{"formula": "CdI2-type ZrTe2", "case": "uniaxially strained by +1% along [11-20]", "xc": "DFT-PBEsol", "density of states within about 0.2 eV of the Fermi level [states/eV per atom]": 0.322, "mean Fermi velocity [10⁵ m/s]": 4.315}
{"formula": "Ti2SiCrC4", "sg": "P3m1", "case": "using the Ti2SiMoC4 cell parameters", "xc": "DFT (LDA)", "density of states within about 0.2 eV of the Fermi level [states/eV per atom]": 0.302, "spin polarisation near the Fermi level [%]": -3.62, "largest spin moment on one atom [μB]": 1.576}
{"formula": "BaZnGe2O6", "sg": "R-3", "xc": "DFT-PBEsol", "mean electron mass [electron masses]": 0.37}
{"formula": "Cd4OS3", "sg": "Pmn21", "case": "-3% uniaxial strain along [100]", "xc": "DFT-r2SCAN", "hole mass (harmonic mean over directions) [m_e]": 0.375, "energy relative to the unstrained cell [meV/atom]": 3.229, "uniaxial stress, positive in tension [GPa]": -1.501}
{"formula": "Mg4Zn3O7", "sg": "R-3m", "case": "-3% biaxial (0001) strain at constant perpendicular cell length", "xc": "DFT (LDA)", "mean electron mass [electron masses]": 0.34}
{"formula": "Pd4Al", "sg": "I4/m", "xc": "AM05", "density of states within about 0.2 eV of the Fermi level [states/eV per atom]": 0.606}
{"formula": "Ba2RuN2", "sg": "I4/mmm", "xc": "mBEEF", "volume [Å³ per atom]": 23}
{"formula": "InGa3Al4N8", "sg": "R3m", "xc": "DFT-HSE06", "calculated band gap [eV]": 2.5}
{"formula": "Ta5VCo10", "sg": "Immm", "case": "biaxial ε∥ = -1.5%, (001) plane", "xc": "DFT-r2SCAN", "remark": "doubtful: it relaxed to a cell whose proportions differ from the given one's by over 8%", "net moment [μB per atom]": 0.6}
{"formula": "Ti3B2O", "sg": "C2/m", "xc": "r2SCAN+D3(BJ)-ATM", "energy of formation [eV per atom]": -1.4}
{"formula": "Nb3VCo2Si4", "sg": "C2", "xc": "DFT-PBEsol", "density of states within about 0.2 eV of the Fermi level [states/eV per atom]": 0.681, "shear modulus (Hill average) [GPa]": 129.9, "Young's modulus (Hill average) [GPa]": 325.1, "Poisson's ratio (Hill average)": 0.251, "longitudinal speed of sound in a polycrystal [km/s]": 7.537, "transverse speed of sound in a polycrystal [km/s]": 4.346}
{"formula": "Cu4In2Al2S6TeSe", "sg": "P1", "case": "at 0.5 GPa", "xc": "DFT-r2SCAN", "mean electron mass [electron masses]": 0.18}
{"formula": "wurtzite ZnTe", "sg": "P63mc", "case": "-1.5% biaxial strain in the (11-20) plane", "xc": "DFT-HSE06", "strain normal to the (11-20) plane [%]": 1.175}
{"formula": "TaPdTe4", "sg": "Cm", "case": "biaxial ε∥ = +1%, (100) plane", "xc": "rev-vdW-DF2", "calculated band gap [eV]": 0.0}
{"formula": "MgLa2CoO6", "sg": "R-3", "case": "+1.6% uniaxial strain along [0001], other dimensions held", "xc": "optB86b-vdW", "net moment [μB per atom]": 0.1}
{"formula": "stillwellite-type SrBPO5", "xc": "LC-ωPBE", "calculated smallest direct gap [eV]": 13.19, "median energy of the optical transitions [eV]": 21.53}
{"formula": "Ti3TaCd2C2", "sg": "P3m1", "xc": "GAM", "density of states within about 0.2 eV of the Fermi level [states/eV per atom]": 0.642}
{"formula": "MgAl2GeO6", "sg": "R3", "xc": "DFT-r2SCAN", "volume [Å³ per atom]": 9}
{"formula": "Rb2LiAuH6", "sg": "I4/mmm", "case": "uniaxially strained by +1% along [100]", "xc": "DFT-PBEsol", "volume [Å³ per atom]": 15}
{"formula": "In4GaAsSb4", "sg": "Imm2", "case": "biaxial ε∥ = +1.6%, (001) plane", "xc": "DFT-PBEsol", "mean in-plane stress, positive in tension [GPa]": 0.934}
{"formula": "Li2O", "sg": "Pnma", "case": "at 12 GPa", "xc": "DD-RSH-CAM", "calculated smallest direct gap [eV]": 10.83}
{"formula": "C16H28CuN2O2", "sg": "C2/c", "case": "biaxial ε∥ = -2.25%, (100) plane", "xc": "vdW-DF-cx", "net moment [μB per atom]": 0.0}
{"formula": "B5P2AsSb2", "sg": "P1", "case": "ordering with P1 symmetry, 56% of pairs unlike", "xc": "AM05", "remark": "doubtful: it includes the strain energy of another functional's geometry", "energy relative to the C2 order [meV/atom]": 7.191}
{"formula": "AgPbTeF", "sg": "P4/nmm", "xc": "DFT-PBEsol", "energy of formation [eV per atom]": -1.0}